Computed values

Crystal; Symmetry; Method; Result
C34H22S4; C2/m; r2SCAN+rVV10; "principal EFG component Vzz at the S site 17.7 ×10²¹ V/m²; quadrupole asymmetry parameter for sulfur 0.77; S quadrupolar coupling constant CQ (absolute value) 29.8 MHz; highest ν_NQR(S) 16.3 MHz"
Ca3ZnGa2 intermetallic; Cmmm; r2SCAN; "C11 87.6 GPa; C12 1.8 GPa; C13 32.2 GPa; C22 88.0 GPa; C23 31.8 GPa; C33 57.1 GPa"
Li2Th(AsO4)2; P21/c; r2SCAN; "effective hole mass parallel to b 13 m₀; effective mass of holes at 6° to the ab-plane normal 16 m₀; mh* (6° from a) 22 m₀"
radium cobalt phosphide (RaCo2P2); I4/mmm; r2SCAN; "magnitude of the Co spin magnetic moment with spin-orbit coupling 0.56 Bohr magnetons; net spin magnetic moment including spin–orbit interaction 1.04 μB per formula unit"